When the (100) surface of ZrTiGeSi3 (C2) (4.3 Å film) is calculated with DFT-r2SCAN (remark: doubtful), the density of states within about 0.2 eV of the Fermi level is 0.401 states/eV per atom.
We ran r2SCAN+rVV10 on V4MnAl (P4/mmm) and found that its density of states within about 0.2 eV of the Fermi level is 1.042 states/eV per atom.